First-principles data

Within DFT (r2SCAN), a (001)-oriented surface of SrAg2InGe (strontium silver indium germanide) [Imm2] (top layer Sr, then Ge and, on the other side, top layer Ag, then In) is found to have a γ_avg of 0.80 J/m^2 and a mean tensile surface stress averaged over in-plane directions of 0.4 N/m.
Within r²SCAN+rVV10, an AsTeSe2(1-10) slab [P1] (top layer half a layer of Se, then TeSe and, on the other side, top layer half a layer of Se, then Te) is found to have a γ_avg of 0.21 J/m^2 and a mean tensile surface stress averaged over in-plane directions of 0.0 N/m.
Within DFT (r2SCAN), a Ti5Si3B(0001) slab [P6_3/mcm] (top layer Ti3Si3, then Ti2B and, on the other side, top layer Ti2B, then Ti3Si3) is found to have a γ_avg of 2.36 J/m^2 and a mean tensile surface stress averaged over in-plane directions of 0.9 N/m.
Within DFT (r2SCAN), a (10-11)-oriented surface of Ni7B3 (nickel boride) [P6_3mc] (top layer 3 Ni, then Ni and, on the other side, top layer B, then 2 Ni) is found to have a γ_avg of 2.59 J/m^2 and a mean tensile surface stress averaged over in-plane directions of 2.6 N/m.